the reaction NH3* → NH2* + H* on Ru(10-15) precovered with 1.2 dmbd per nm², 1.69 nm² cell, dmbd: 2,3-dimethylbutadiene by optB88-vdW//rev-vdW-DF2 (remark: the same calculation in rev-vdW-DF2 missed its lab check on clean surfaces' barriers; any barrier to entering the layer is left out) => apparent activation energy relative to the gas-phase reactant -0.42 eV
loss of one H atom from adsorbed IrH(PF$_3$)$_4$ to the Ir(111) surface, leaving Ir(PF$_3$)$_4$* and H*, at an oxygen precoverage of 5.0 atoms per nm², 1.61 nm² surface supercell by rev-vdW-DF2 (remark: this method missed its lab check on clean surfaces' barriers; any barrier to entering the layer is left out; the saddle is mainly another motion than the bond's breaking) => apparent activation energy relative to the gas-phase reactant -0.17 eV
step CH$_3$OH* → CH$_3$* + OH* on the (110) surface of molybdenum precovered with 2.3 (Cp) per nm², 1.75 nm² surface supercell by rev-vdW-DF2 (remark: this method missed its lab check on clean surfaces' barriers; any barrier to entering the layer is left out) => apparent activation energy relative to the gas-phase reactant 0.25 eV
AlH(CH$_3$)$_2$* → Al(CH$_3$)$_2$* + H* on the Al-terminated Al$_3$Ta(110) surface with 8.6 CH$_3$O/nm² preadsorbed, 1.4 nm² surface supercell by optB88-vdW//rev-vdW-DF2 (remark: the same calculation in rev-vdW-DF2 missed its lab check on clean surfaces' barriers; the layer has a lower arrangement that the search missed; the surface itself rearranges; the layer rearranges into a higher form than its reference, and a lower one may exist; the barrier may be too low, as DFT didn't follow the whole path; any barrier to entering the layer is left out) => apparent activation energy relative to the gas-phase reactant -0.30 eV
the reaction N2H4* → 2 NH2* on Rh(111) precovered with 1.3 (Cp) per nm², 1.57 nm² cell by optB88-vdW//rev-vdW-DF2 (remark: the same calculation in rev-vdW-DF2 missed its lab check on clean surfaces' barriers; any barrier to entering the layer is left out) => apparent activation energy relative to the gas-phase reactant -0.99 eV
the reaction SiH3N(C(CH3)(NCH(CH3)2))(CH(CH3)2)* → SiH2N(C(CH3)(NCH(CH3)2))(CH(CH3)2)* + H* on Ni/Si-terminated NiSi(010) (axes b < a < c) by optB88-vdW//rev-vdW-DF2 (remark: the same calculation in rev-vdW-DF2 missed its lab check) => apparent activation energy relative to the gas-phase reactant -2.17 eV
F transfer to the surface (RuF5* → RuF4* + F*) on the Al-terminated RuAl(100) slab with a preadsorbed Ru layer of 22.3 atoms nm⁻², lateral cell area: 1.07 nm² by rev-vdW-DF2 (remark: this method missed its lab check on clean surfaces' barriers; the layer has a lower arrangement that the search missed; counts from the reactant's rearranged layer; the layer is metastable; further bonds break past the saddle) => apparent activation energy relative to the gas-phase reactant -5.33 eV, transition-state destabilisation relative to the clean surface, both energies referenced to the gas (positive = less stable) 2.95 eV
the reaction RhF6* → RhF5* + F* on Si-terminated MnP-type RhSi(011) (axes b < a < c) precovered with 3.8 N(CH3)2 per nm², 1.58 nm² cell by RPBE//rev-vdW-DF2 (remark: the layer rearranges into a higher form than its reference, and a lower one may exist; any barrier to entering the layer is left out) => apparent activation energy relative to the gas-phase reactant -5.18 eV
the reaction Cu(hfac)(cod)* → Cu(cyclo[CH2CH2CHCHCH2CHCHCH])(hfac)* + H* on Al-terminated θ-CuAl2(001) precovered with 13.7 H per nm², 1.83 nm² cell, cod: 1,5-cyclooctadiene, hfac: hexafluoroacetylacetonate by optB88-vdW//rev-vdW-DF2 (remark: the same calculation in rev-vdW-DF2 missed its lab check on clean surfaces' barriers; the surface itself rearranges; the layer rearranges into a higher form than its reference, and a lower one may exist; may include a further rebuilding of the surface; any barrier to entering the layer is left out) => apparent activation energy relative to the gas-phase reactant -1.59 eV
reaction Ti(N(CH3)2)3(Cp)* → Ti(cyclo[CCHCHCHCH])(N(CH3)2)3* + H* on Si/Ti-terminated C54-TiSi2(131) (axes a < b < c) by rev-vdW-DF2 (remark: this method missed its lab check; the barrier may be too low, as DFT didn't follow the whole path) => apparent activation energy relative to the gas-phase reactant -1.92 eV
Si$_3$H$_8$* dissociation into SiH$_3$SiH$_2$SiH$_2$* and H* on Si-terminated TaSi$_2$(10$\bar{1}$2) with 15.7 preadsorbed F atoms per nm², 1.53 nm² surface supercell by rev-vdW-DF2 (remark: this method missed its lab check on clean surfaces' barriers; the layer has a lower arrangement that the search missed; the surface itself rearranges; counts from the reactant's rearranged layer; the search may have missed a lower arrangement of the layer; may include a further rebuilding of the surface) => apparent activation energy relative to the gas-phase reactant 0.40 eV
reaction Co(tmeda)Cl2* → Co(tmeda)Cl* + Cl* on Co/Si-terminated CoSi(100) precovered with 14.1 Si per nm², 1.56 nm² cell, tmeda: tetramethylethylenediamine by RPBE//rev-vdW-DF2 (remark: the surface itself rearranges; the top lies below the separated reactants or products) => apparent activation energy relative to the gas-phase reactant -0.14 eV